Simulation summary

Crystal & System & Method & Remark & Adsorption energy relative to that on the clean surface (positive = destabilized) [eV] \\
\hline
HCOOH on Ru(0001) at an initial Cp coverage of 1.3 nm⁻² & slab cell with a surface area of 1.59 nm² & r2SCAN+rVV10//rev-vdW-DF2 & the same calculation in rev-vdW-DF2 missed its lab check on clean surfaces; the clean surface's cell may differ in width & 0.01 \\
SiCl$_{4}$ on Ni/Si-terminated NiSi(111) with 1.9 dmap nm⁻² preadsorbed & 1.54 nm² cell, dmap: 1-dimethylamino-2-propoxide & rev-vdW-DF2 & this method missed its lab check on clean surfaces; the layer has a lower arrangement that the search missed; the clean surface's cell may differ in width & -0.05 \\
AlH(CH$_{3}$)$_{2}$ adsorbed on the Al/Rh-terminated (110) surface of RhAl precovered with Al at 15.8 nm⁻² & slab cell with a surface area of 1.01 nm² & RPBE//rev-vdW-DF2 & the same calculation in rev-vdW-DF2 missed its lab check on clean surfaces; a bond is so stretched that an adsorbate may be little more than its pieces; the clean surface was searched harder than the layer & 0.86 \\
SiHCl$_{3}$ adsorbed on Si-terminated CoSi$_{2}$(111) with 3.4 EtCp groups per nm² adsorbed beforehand & slab cell with a surface area of 1.49 nm² & rev-vdW-DF2 & this method missed its lab check on clean surfaces; the layer has a lower arrangement that the search missed; the clean surface's cell may differ in width & -0.03 \\
chd adsorbed on Ir(111) precovered with 1.9 hfac per nm² & 1.61 nm² cell, chd: 1,3-cyclohexadiene, hfac: hexafluoroacetylacetonate & RPBE//rev-vdW-DF2 & the same calculation in rev-vdW-DF2 missed its lab check on clean surfaces; the clean surface's cell may differ in width & 0.72 \\
NH$_{2}$ on Mo(321) in the presence of preadsorbed acac (1.8 ligands/nm²) & 1.67 nm² cell, acac: acetylacetonate & optB88-vdW//rev-vdW-DF2 & the same calculation in rev-vdW-DF2 missed its lab check on clean surfaces; the layer has a lower arrangement that the search missed; the clean surface's cell may differ in width & 0.05 \\
SiH$_{2}$I$_{2}$ adsorbed on Si-terminated IrSi(011) (axes b < a < c) precovered with 7.6 Si per nm² & slab cell with a surface area of 1.57 nm² & RPBE//rev-vdW-DF2 & the same calculation in rev-vdW-DF2 missed its lab check on clean surfaces; an adsorbed state may be short-lived; it may split as it lands; it binds differently on the clean surface & 0.01 \\
Rh(CH$_{2}$CHCH$_{2}$)$_{3}$ on O-precovered Rh(111) (10.2 O/nm²) & slab cell with a surface area of 1.57 nm² & optB88-vdW//rev-vdW-DF2 & the same calculation in rev-vdW-DF2 missed its lab check on clean surfaces; an adsorbed state may be short-lived; it may split as it lands; it binds differently on the clean surface & 0.20 \\